DFT results

Task: estimate the DFT (r2SCAN) result for an O atom (bonded to 1 In, 1 Ga and 2 Zn; 2.65 Å from the defect) at an O vacancy (charge +2; the missing O was bonded to 1 In, 1 Ga and 2 Zn; nearest metals Zn at 1.9 Å, Ga at 2.4 Å, Zn at 2.5 Å, In at 2.6 Å and Ga at 3.4 Å) in amorphous InGaZnO4 (remark: such values missed their lab check; a learned potential made the glass; includes a lasting rearrangement of the glass; the sign means little, as η is near 1).
Answer: nuclear quadrupole coupling constant C_Q of ¹⁷O -3.15 MHz and electric field gradient asymmetry parameter 0.98